Calculated properties

| formula | space group | case | functional | remark | result |
|---|---|---|---|---|---|
| Ca8Sr3Ba3 | P-1 | point defect V_Sr⁰ (next to 4 Ba, 6 Ca and 2 Sr), pure-element reservoirs, 28-atom supercell | OFR2 | doubtful: it includes the strain energy of another functional's geometry | defect formation energy 0.87 eV |
| HfCo2Si2 | I4/mmm | point defect La_Hf, 1 out of 5 | MS-B86bl | - | density of states within about 0.4 eV of the Fermi level 0.491 states/eV per atom |
| Fe3RuTa2 | P63/mmc | - | r²SCAN | - | density of states within about 0.4 eV of the Fermi level 0.973 states/eV per atom; spin polarisation near the Fermi level 4.33 %; largest spin moment on one atom 2.530 μB |
| Ir2Cr | P-62m | - | HSE | - | calculated band gap 0.00 eV |
| GaIn2BP4 | Pm | point defect V_P⁰ (site 4 of 4), cell size N_atoms = 32 | r2SCANh | - | largest spin moment on one atom 0.108 μB |
| Li2FeCoO4 | Imm2 | - | GGA-PBEsol | - | volume 8.2 Å³ per atom |
| Rb4Au2O | C2/m | neutral Rb vacancy (16-fold site), 35-atom cell | r2SCAN50 | - | net spin moment of the cell 1 μB; largest spin moment on one atom 0.104 μB |
| InGa4Al | C2/m | - | GGA-PBEsol | - | lattice constant a 6.863 Å; lattice constant b 4.807 Å; lattice constant c 7.162 Å; density 5.994 g/cm³; mean distance to the nearest neighbour 2.685 Å; β of the conventional cell 99.38 ° |
| Ni8CrIn7 | Cmmm | middle pair | GGA-PBEsol | - | density of states within about 0.4 eV of the Fermi level 0.594 states/eV per atom; spin polarisation near the Fermi level 5.49 %; net spin moment of the cell 7.808 μB; largest spin moment on one atom 3.079 μB |
| LiGaSi2O6 | C2/c | - | HISS | - | calculated smallest direct gap 7.793 eV |
| Cu3AgCd2Ge2S4Se4 | C2 | - | HSE | - | mean distance from Cu to its 4 nearest neighbours 2.394 Å; mean distance from Ag to its 4 nearest neighbours 2.565 Å |
| Ti5Te8 | C2/m | neutral Te vacancy (site 1 of 3), 26-atom cell, Te-rich | GGA-PBEsol | - | defect formation energy 3.13 eV |
| TaSnPtS6 | P1 | V substituting for Ta, 1 in 4 | r²SCAN | doubtful: it includes the strain energy of another functional's geometry | substitution energy -0.90 eV |
| Hf3Sc2YC6 | C2/m | - | GGA-PBEsol | - | density of states within about 0.4 eV of the Fermi level 0.466 states/eV per atom |
| Hf2S3Se | P3m1 | Hf-site vanadium (site 4 of 4), 1 out of 12 | r2SCAN+D3(BJ) | - | lattice constant a 3.634 Å; lattice constant c 23.82 Å; mean distance from the doped site to its 6 nearest neighbours 2.505 Å; change in volume per atom -1.547 % |
| (110) SnCa3Se4 surface | P4/mmm | film thickness 11.8 Å | SCAN+rVV10 | - | electron affinity 2.68 eV |
| Zn3Mg4 | R-3 | point defect B_i⁰, cell size N_atoms = 28 | vdW-DF2 | - | density of states within about 0.4 eV of the Fermi level 0.329 states/eV per atom |
| Hf3B2Bi | P63/mmc | point defect V_B⁰, cell size N_atoms = 36 | HSE | - | density of states within about 0.4 eV of the Fermi level 0.265 states/eV per atom |
| Ti6IrCo | I4/mmm | (100) surface, 6.4 Å film | GGA-PBEsol | - | density of states within about 0.2 eV of the Fermi level 1.360 states/eV per atom; largest spin moment on one atom 0.000 μB |
| Y3Mg2Ca | P4/mmm | - | SG4 | - | density of states within about 0.2 eV of the Fermi level 1.363 states/eV per atom |
| MoI3 | Pmmn | neutral I vacancy (site 3 of 4), 32-atom cell | DFT-LDA | - | calculated widest gap near the Fermi level 0.237 eV; calculated gap between filled and empty levels 0.237 eV |
| (100) Sn6Cu2Au3Co surface | C2/m | film thickness 13.0 Å | HSE | - | density of states within about 0.2 eV of the Fermi level 0.381 states/eV per atom |
| Pt2GeBi | Pbcm | (100) surface, 7.8 Å film | HSE | - | calculated band gap 0.00 eV |
| ZnInNO | Pca21 | (100) surface, 8.8 Å film | SOGGA | - | calculated band gap 0.52 eV |